DFT results

| Formula | Space group | Functional | Mean atomic volume [Å³/atom] |
|---|---|---|---|
| tetragonal Lu2NiAl4Si2 | I4/mmm | MACE-MPA-0 (machine-learned potential) | 17.4 |
| TiNb5B3 | R3 | PBEsol | 14.2 |